DFT results

With r²SCAN+rVV10, we obtain for the reaction Si3H8(g) → Si2H5* + SiH3* (dissociative adsorption; Si2H5 goes to the Si adatom and SiH3 to the Si rest atom) at an adatom and the nearest rest atom (bare Si and bare Si) on clean adatom-reconstructed Si(111)-2×2 (1.54 nm² supercell) a Si-Si distance at the transition state (a bond that the reaction forms, shorter of two) of 2.83 Å, a Si-Si distance at the transition state (a bond that the reaction forms, longer of two) of 3.00 Å and a Si-Si distance at the transition state (a bond that the reaction breaks) of 2.45 Å.